SCAN predicts that ThTeF₂ [Pmmn, #59] has a formation energy from the elements of -3.27 eV atom⁻¹.

PET-OMat-S (machine-learned potential) predicts that Co₄PtPdNi₂ [Cmmm, #65] (at 10 GPa) has a K0 of 205 GPa.